- Ta5Si3 (space group Fmmm), Al substituting for Si (10-fold site), 1 in 12: HSE06 hybrid DFT substitutional energy 0.60 eV
- Ga5NAs4 (space group Imm2), neutral As antisite on the Ga site (next to 4 As), 30-atom cell, μi = μi(pure element): r2SCAN meta-GGA energy of formation 2.36 eV
- PH4Br (phosphonium bromide) (space group P4/nmm): TASK electron band mass 0.53 m_e
- V7Rh(100) surface (space group I4/mmm), slab thickness = 10.4 Å: rMS-RPBEl (remark: doubtful: it includes the strain energy of another functional's geometry) surface energy per unit area 2.75 J m⁻²
- Y2Fe2CSi2 (space group C2/m): HSE06 hybrid DFT N(E) within ~0.4 eV of EF 0.287 states/eV per atom
- V6MoWMn8 (space group Fmmm): r2SCAN meta-GGA formation energy per atom -0.04 eV atom⁻¹
- Mg4Ta3TiN8 (space group R-3m), substitutional C on the N site (next to 3 Mg, 2 Ta and 1 Ti), 1 of 16 replaced: DFT (PBEsol) substitutional energy 2.32 eV
- Ag2S3 (space group Fdd2), (100) surface, 6.0 Å film: DFT (PBEsol) computed Eg 0.82 eV
- Ag2Cu7(11-20) surface (space group R-3), slab thickness = 6.8 Å: DFT-LDA (remark: doubtful: the k-mesh, or the interpolation on it, may be too coarse) workfunction 4.86 eV
- pyrite-type palladium diselenide, substitutional Mo on the Pd site, 1 of 8 replaced: r2SCAN meta-GGA substitutional energy -0.21 eV
- SrIn2P2 (space group R-3m): HSE06 hybrid DFT computed largest Eg near the Fermi energy 0.893 eV, computed energy separation between the highest filled and lowest empty states 0.893 eV
- In2AsSb (space group P1), neutral As vacancy (site 2 of 2), 32-atom supercell: HSE06 hybrid DFT (remark: doubtful) net spin magnetic moment per cell 0.250 μB, maximum local spin moment 0.027 μB